Simulation summary

At the r2SCAN+rVV10//rev-vdW-DF2 level, CH2CH2OH adsorbed on an Ir(111) slab already carrying 2.5 Me-amd per nm² (1.61 nm² cell, Me-amd: N,N'-dimethylacetamidinate) (remark: the same calculation in rev-vdW-DF2 missed its lab check on clean surfaces) shows a formation energy (against CH4(g), H2O(g) and H2(g)) of 1.51 eV.